Computed values

| formula | symmetry | system | method | remark | result |
|---|---|---|---|---|---|
| Cd2Mg2S3Se | Pmm2 | at 2 GPa | HSE | - | theoretical VBM–CBM gap 2.93 eV |
| trigonal Sc₂H₂ClBr₃ | P3m1, trigonal | - | LDA | without LO-TO splitting | maximum zone-center phonon frequency (no LO-TO splitting) 1192 cm-1 |
| tetragonal Pd₄S | P4̄2₁c, tetragonal | +2% uniaxial strain along [110] | r²SCAN | - | lowest zone-centre optic mode frequency (negative when imaginary) 50.47 cm-1 |
| monoclinic Ta₂VFeCo₂ | C2/m, monoclinic | - | HSEsol | - | DOS near EF (about ±0.2 eV) 0.797 states/eV per atom |
| hexagonal Ti₄AuGaC₂ | P6̄m2, hexagonal | - | r²SCAN | - | 300 K lattice-scattering resistivity in the basal plane 41.84 micro-ohm cm; phonon contribution to the c-axis resistivity at 300 K 84.62 micro-ohm cm; EPC constant λ 1.579; conduction-electron mean free path at 300 K 3.700 nm |
| chalcopyrite AgAlS₂ | - | - | PET-MAD-S 1.6 (machine-learned potential) | - | heat of formation -0.93 eV atom⁻¹ |
| monoclinic SrCa₃Ag₆In₂ | Pm, monoclinic | - | GGA-PBEsol | - | DOS near EF (about ±0.4 eV) 0.525 states/eV per atom; shear modulus (VRH average) 17.67 GPa; Hill-averaged Young's modulus 47.78 GPa; max. Γ phonon freq. (computed cell) 180.1 cm-1; energy of mixing ΔE_mix (reference states: Sr₂Ag₃In and Ca₂Ag₃In, both in space group Cm) 3.770 meV atom⁻¹; Poisson's ratio (Voigt–Reuss–Hill average) 0.352 |
| Ga2AlBAs4 | P3m1 | - | PET-OMat-S (machine-learned potential) | - | shear modulus (VRH average) 43.30 GPa; Hill-averaged Young's modulus 107.9 GPa; elastic stiffness coefficient c11 125.8 GPa; elastic stiffness coefficient c12 44.34 GPa; elastic stiffness coefficient c13 32.40 GPa; elastic stiffness coefficient c33 170.9 GPa |
| tetragonal HfTiTaPd | P4mm, tetragonal | - | SevenNet-0 (machine-learned potential) | doubtful: it relaxed to a cell whose proportions differ from the given one's by over 8% | bulk modulus K 159 GPa |
| hexagonal ZrWSi | P6̄2m, hexagonal | - | GGA-PBEsol | - | heat of formation -0.59 eV atom⁻¹ |
| orthorhombic ordered Ga₀.₅Al₀.₅As | Pmc2₁, orthorhombic | - | PET-MAD-S 1.6+D3(BJ) (machine-learned potential) | - | cell volume per atom 22.6 Å^3/atom |
| cubic Nb₂VW | Fm3̄m, cubic | - | HSE | - | cell volume per atom 16.1 Å^3/atom |